1. cubic BaSrSi (F-43m): TASK (remark: doubtful) hole effective mass (harmonic mean over directions) 0.807 m_e
2. rhombohedral Ca<sub>2</sub>In<sub>4</sub>SO<sub>7</sub> (R3m): r2SCAN+D3(BJ)-ATM hole effective mass (harmonic mean over directions) 0.975 m_e
3. tetragonal BaWS<sub>4</sub> (I4<sub>1</sub>/a): r2SCAN meta-GGA hole effective mass (harmonic mean over directions) 1.417 m_e
4. cubic Na<sub>3</sub>LuO<sub>3</sub> (Pm-3m): DFT (PBEsol) hole effective mass (harmonic mean over directions) 0.652 m_e, arithmetic mean of the Voigt and Reuss shear moduli 62.36 GPa, modulus of elasticity (Hill average) 152.9 GPa, elastic constant C<sub>11</sub> 200.6 GPa, elastic constant C<sub>12</sub> 39.04 GPa
5. Ca3SeO6 (R-3): DFT (PBEsol) hole effective mass (harmonic mean over directions) 2.201 m_e, arithmetic mean of the Voigt and Reuss shear moduli 57.71 GPa, modulus of elasticity (Hill average) 149.2 GPa, elastic constant C<sub>11</sub> 223.4 GPa, elastic constant C<sub>12</sub> 83.94 GPa, elastic constant C<sub>13</sub> 63.27 GPa
6. monoclinic Ca<sub>2</sub>SiSe<sub>2</sub>S<sub>2</sub> (Cc): r2SCAN meta-GGA hole effective mass (harmonic mean over directions) 1.171 m_e, highest Γ-point phonon frequency of the simulation cell 537.8 1/cm, energy relative to the composition-weighted average of Ca<sub>2</sub>SiS<sub>4</sub> and Ca<sub>2</sub>SiSe<sub>4</sub> in their Ama2 forms -7.64 meV per atom
7. tetragonal NaLiIn<sub>2</sub>O<sub>4</sub> (I-4): DFT (PBEsol) hole effective mass (harmonic mean over directions) 1.045 m_e, arithmetic mean of the Voigt and Reuss shear moduli 21.23 GPa, modulus of elasticity (Hill average) 57.61 GPa, highest Γ-point phonon frequency of the simulation cell 595.2 1/cm, Poisson's ratio ν<sub>H</sub> in the Hill approximation 0.356, isotropic aggregate V<sub>P</sub> 4.509 km s⁻¹
8. tetragonal Na<sub>2</sub>MoOBr<sub>5</sub> (I4mm): r2SCAN meta-GGA (remark: not the ground state; doubtful: it relaxed to a cell whose proportions differ from the given one's by over 8%) hole effective mass (harmonic mean over directions) 1.973 m_e, maximum local spin moment 0.486 μ_B
9. monoclinic Mg<sub>2</sub>Sb<sub>2</sub>O<sub>7</sub> (C2/m): r2SCAN meta-GGA hole effective mass (harmonic mean over directions) 4.287 m_e
10. rhombohedral MgSnCl<sub>6</sub> (R-3): DFT-LDA hole effective mass (harmonic mean over directions) 0.951 m_e
11. Cs5AuBr4 (I4/mmm): DFT (PBEsol) hole effective mass (harmonic mean over directions) 0.832 m_e, arithmetic mean of the Voigt and Reuss shear moduli 5.44 GPa, modulus of elasticity (Hill average) 14.19 GPa, elastic constant C<sub>11</sub> 19.04 GPa, elastic constant C<sub>12</sub> 13.49 GPa
12. rhombohedral Ba<sub>2</sub>AgSb (R3m): DFT (PBEsol) hole effective mass (harmonic mean over directions) 0.740 m_e, arithmetic mean of the Voigt and Reuss shear moduli 8.93 GPa, modulus of elasticity (Hill average) 23.26 GPa, elastic constant C<sub>11</sub> 32.64 GPa, elastic constant C<sub>12</sub> 16.44 GPa
13. triclinic CsYIn<sub>2</sub>BrCl<sub>5</sub> (P1): HISS hole effective mass (harmonic mean over directions) 2.474 m_e, arithmetic mean of the Voigt and Reuss shear moduli 2.65 GPa, modulus of elasticity (Hill average) 7.08 GPa, highest Γ-point phonon frequency of the simulation cell 257.3 1/cm, energy relative to the composition-weighted average of CsYIn<sub>2</sub>Cl<sub>6</sub> and CsYIn<sub>2</sub>Br<sub>6</sub> in their R3 forms -3.299 meV per atom, Poisson's ratio ν<sub>H</sub> in the Hill approximation 0.337
14. rhombohedral InB<sub>3</sub>N<sub>3</sub>P (R3m): r2SCAN-L hole effective mass (harmonic mean over directions) 0.381 m_e
15. orthorhombic Sr<sub>2</sub>MgSb<sub>2</sub> (Cmc2<sub>1</sub>): mBEEF hole effective mass (harmonic mean over directions) 0.493 m_e
16. MgHgCdS3 (Imm2): DFT (PBEsol) hole effective mass (harmonic mean over directions) 0.328 m_e, arithmetic mean of the Voigt and Reuss shear moduli 16.99 GPa, modulus of elasticity (Hill average) 46.55 GPa, Poisson's ratio ν<sub>H</sub> in the Hill approximation 0.369, isotropic aggregate V<sub>P</sub> 4.065 km s⁻¹